DFT results

LC-ωPBE-D3(BJ)/SMD//B3LYP-D4 predicts that Si–Ge bond cleavage in SiH2(OH)-Ge(SiH3)3 (a cluster model of SiGe) by HF2⁻ in aqueous solution (extra explicit waters: 3, etchant: 1 M, mechanism: associative) (remark: this method missed its lab check; rough, as its top isn't a saddle; ωB97M-V's barriers for Ge and SiGe are far above those from measured etch rates) has a Gibbs free energy of activation ΔG‡ at 25 °C for the greatest climb from the reactants or any previously reached minimum of 62.9 kJ/mol and a per-bond log10 TST rate (rate in s⁻¹) for 1 M etchant at T = 25 °C of 1.8.

ωB97M-V/C-PCM//B3LYP-D4 predicts that Si–N bond scission in Si(NH2)3-NHSi(CH3)3, a molecular model of SiCN, via acidic hydrolysis with H3O⁺ in water (extra explicit waters: 3, etchant: 1 M, mechanism: associative) (remark: this method missed its lab check; probably overstates the barrier, as another protonated group would leave first; ωB97M-V's Si-N barriers are far below those from measured etch rates) has a Gibbs free energy of activation ΔG‡ at 25 °C for the greatest climb from the reactants or any previously reached minimum of 52.5 kJ/mol and a per-bond log10 TST rate (rate in s⁻¹) for 1 M etchant at T = 25 °C of 3.6.

LC-ωPBE-D3(BJ)/SMD//B3LYP-D4 gives the aqueous cleavage of the Si-Si bond of Si(OH)3-SiH3 (a cluster model of silicon) by water (helped by ethylenediamine) (3 further explicit waters, etchant at 1 mol/L, associative path) (remark: this method missed its lab check) a Gibbs free energy of activation ΔG‡ at 25 °C for the greatest climb from the reactants or any previously reached minimum of 57.3 kJ/mol and a per-bond log10 TST rate (rate in s⁻¹) for 1 M etchant at T = 25 °C of 2.8.

PBE0-D3(BJ)/SMD//B3LYP-D4 gives the aqueous cleavage of the Si-O bond of Si(OH)3-OH by HF2⁻ with NH4⁺ (3 further explicit waters, etchant at 1 mol/L, its parts already together, associative path) (remark: this method missed its lab check) a Gibbs free energy of activation ΔG‡ at 25 °C for the greatest climb from the reactants or any previously reached minimum of 46.8 kJ/mol and a log10 k (Eyring, per bond, k in s⁻¹, 25 °C, 1 M preassociated etchant) of 4.6.